Crystal & Symmetry & System & observed & Method & Remark & Result \\
\hline
Ti$_4$AgC$_3$ & P6$_3$/mmc & - & - & DFT-PBEsol & - & formation energy -0.73 eV atom⁻¹ \\
ScVGe & I4/mmm & - & - & DFT-PBEsol & - & formation energy -0.63 eV atom⁻¹ \\
Sc$_2$Zr$_3$N$_4$ & P$\bar{3}$m1 & dilute Rh impurity & - & DFT-r2SCAN & - & enthalpy of solution of Rh 1.08 eV; solution energy of Rh at the solubility limit 2.75 eV; change in crystal volume on incorporating a single rhodium impurity -7.2 Å³ \\
Gd$_2$WO$_6$ & P2$_1$2$_1$2$_1$ & - & - & r2SCAN+U & - & incompressibility 142 GPa \\
rhombohedral La$_2$Co$_7$ & - & - & - & DFT-r2SCAN & - & elongation of the Wulff polyhedron 1; flatness of the equilibrium crystal shape 1.13; percentage of total facet area from the dominant form in the equilibrium morphology 32 %; average surface energy γ$_{avg}$ of the Wulff particle 1.25 J/m^2; formation energy ΔE$_f$ for a 5 nm crystallite 0.213 eV atom⁻¹; Wulff shape sphericity Ψ 0.94 \\
delafossite YCuO$_2$ & R$\bar{3}$m & Co in an interstitial position (Co$_\text{i}$) & - & DFT-r2SCAN & with one Cu atom pushed out of its site, with the framework broken & binding energy E$_b$ of one inserted Co atom -2.66 eV \\
Ta36Al12BC12 & P1 & no spin & - & DFT-r2SCAN & - & formation energy -0.50 eV atom⁻¹ \\
Mg$_6$Ir & Cmcm & - & - & DFT-PBEsol & - & incompressibility 55 GPa \\
Zr$_9$O$_2$N$_4$ & P$\bar{3}$c1 & (11$\bar{2}$3) face & - & RPBE & - & DFT-RPBE adsorption energy E$_{ads}$ of H -1.04 eV \\
MgPdAl & Imma & (103) face & - & DFT-r2SCAN & - & specific surface energy 1.42 J/m^2 \\
olivine Cd$_2$GeO$_4$ & - & - & density = 6.4 g/cm³ (olivine, direct density measurement) & DFT-r2SCAN & - & ρ 6.24 g/cc; ΔE vs. competing phases -33 meV/atom; cohesive energy of the solid 4.05 eV atom⁻¹ \\
KV4O9 & Pc & - & - & the filling of voids (a learned potential's choice of filling) & - & lithium atoms accommodated per host formula unit 1 \\